DFT results

We ran r2SCAN on the Mn-Cu-In compound MnCu$_{4}$In (P6$_{3}$mc) and found that its theoretical density is 8.55 g/cm³, its decomposition energy ΔE$_{d}$ (compound minus competing phases) is -11 meV per atom, its cohesive energy per atom is 3.60 eV/atom and its DOS at E$_{F}$ is 0.27 per eV per atom. When rubidium hexafluorohafnate (Rb$_{2}$HfF$_{6}$) (P$\bar{3}$m1) is calculated with r2SCAN, the incompressibility is 28 GPa.